DFT results

- gas-phase dissociation SiF4(NMe3)⁺ (in loosely held pieces) → SiF3(NMe3)⁺ + F: ωB97M-V//ωB97X-D3(BJ) (remark: not checked against measurements) energy change on dissociation at 0 K 3.50 eV